Crystal & Space group & System & Method & Strain energy [meV per atom] & Axial stress under uniaxial loading (tensile positive) [GPa] \\
\hline
monoclinic Ge1 N4 Sn2 & P2_1/m & +3% uniaxial strain along [001], other dimensions held & DFT-r2SCAN & 8.376 & 6.236 \\